Cs₃Sn₂GeBr₉ (space group P3̄m1)
functional: r2SCAN+rVV10
electrons per atom (filled shells, Cs 5p): 6.0
band centre from the valence band top (filled shells, Cs 5p): -9.43 eV
electrons per atom (filled shells, Sn 5s): 1.9
band centre from the valence band top (filled shells, Sn 5s): -6.57 eV
electrons per atom (filled shells, Sn 5p): 1.6
electrons per atom (filled shells, Ge 4s): 1.9

Ba₂Mg₃H₁₀ (space group C2/m)
functional: DFT (r2SCAN)
electrons per atom (filled shells, Ba 5p): 6.0
band centre from the valence band top (filled shells, Ba 5p): -11.70 eV
electrons per atom (filled shells, H 1s): 1.7
band centre from the valence band top (filled shells, H 1s): -1.90 eV

Na₃CeTh₂Te₆ (space group C2/m)
functional: r2SCAN+rVV10
electrons per atom (filled shells, Ce 5d): 2.0
electrons per atom (filled shells, Ce 4f): 1.3
band centre from the Fermi level (filled shells, Ce 4f): -0.79 eV
electrons per atom (filled shells, Th 6d): 2.6
electrons per atom (filled shells, Th 5f): 0.5
band centre from the Fermi level (filled shells, Th 5f): -2.74 eV

SrAg₂Zn₃ (space group P6/mmm)
functional: DFT (r2SCAN)
electrons per atom (filled shells, Ag 4d): 9.9
band centre from the Fermi level (filled shells, Ag 4d): -5.29 eV
electrons per atom (filled shells, Zn 3d): 10
band centre from the Fermi level (filled shells, Zn 3d): -7.53 eV

Ti₂Fe₂RhPtGa₂ (space group P4̄m2)
functional: DFT (r2SCAN)
electrons per atom (filled shells, Pt 5d): 8.9
band centre from the Fermi level (filled shells, Pt 5d): -4.48 eV
electrons per atom (filled shells, Ga 4s): 1.2
band centre from the Fermi level (filled shells, Ga 4s): -7.63 eV
electrons per atom (filled shells, Ga 4p): 2.6
band centre from the Fermi level (filled shells, Ga 4p): -3.70 eV

In₃Zr₃TiS₈ (space group R3̄m)
functional: DFT (r2SCAN)
electrons per atom (filled shells, S 3p): 4.6
band centre from the Fermi level (filled shells, S 3p): -4.20 eV

Ba2CaCoV2F14 (space group C2/c)
functional: r2SCAN+U
electrons per atom (filled shells, Ba 5p): 6.0
band centre from the valence band top (filled shells, Ba 5p): -11.63 eV
electrons per atom (filled shells, Co 3d): 7.1
band centre from the valence band top (filled shells, Co 3d): -2.85 eV
electrons per atom (filled shells, V 3d): 2.9
band centre from the valence band top (filled shells, V 3d): -2.38 eV

La₂Pd₂Sn (space group P4/mbm)
functional: DFT (r2SCAN)
electrons per atom (filled shells, Sn 5s): 1.4
band centre from the Fermi level (filled shells, Sn 5s): -7.32 eV
electrons per atom (filled shells, Sn 5p): 2.8
band centre from the Fermi level (filled shells, Sn 5p): -2.16 eV

Ca₂Pt₂Sn (space group Immm)
functional: DFT (r2SCAN)
electrons per atom (filled shells, Pt 5d): 9.3
band centre from the Fermi level (filled shells, Pt 5d): -3.18 eV
electrons per atom (filled shells, Sn 5s): 1.6
band centre from the Fermi level (filled shells, Sn 5s): -7.68 eV
electrons per atom (filled shells, Sn 5p): 3.4
band centre from the Fermi level (filled shells, Sn 5p): -2.85 eV

LaMgB₃O₇ (space group Cmme)
functional: DFT (r2SCAN)
electrons per atom (filled shells, La 5d): 1.1
band centre from the valence band top (filled shells, La 5d): -2.75 eV
electrons per atom (filled shells, La 4f): 0.2
band centre from the valence band top (filled shells, La 4f): -1.65 eV
electrons per atom (filled shells, B 2p): 1.0
band centre from the valence band top (filled shells, B 2p): -5.16 eV

MgRhIn4 (space group I4/mcm)
functional: DFT (r2SCAN)
electrons per atom (filled shells, Rh 4d): 8.5
band centre from the Fermi level (filled shells, Rh 4d): -2.36 eV
electrons per atom (filled shells, In 5s): 1.2
band centre from the Fermi level (filled shells, In 5s): -5.36 eV
electrons per atom (filled shells, In 5p): 2.1
band centre from the Fermi level (filled shells, In 5p): -3.19 eV

SrCo₂(AsO₄)₂ (space group R3̄)
functional: r2SCAN+U
electrons per atom (filled shells, Co 3d): 7.2
band centre from the valence band top (filled shells, Co 3d): -2.59 eV
electrons per atom (filled shells, As 4s): 0.5
band centre from the valence band top (filled shells, As 4s): -9.35 eV
electrons per atom (filled shells, As 4p): 1.2
band centre from the valence band top (filled shells, As 4p): -5.54 eV